{"compound": "rutile (TiO2)", "system": "neutral Ti vacancy (VTi), supercell of 48 atoms, under oxygen-rich conditions", "method": "MACE-MPA-0 (machine-learned potential)", "energy of formation [eV]": 3.30}
{"compound": "hexagonal FeGe", "space_group": "P6/mmm", "system": "neutral C at an interstitial site (C_i), supercell of 36 atoms, under germanium-rich conditions", "method": "r²SCAN", "remark": "doubtful: it includes the strain energy of another functional's geometry", "energy of formation [eV]": 3.69}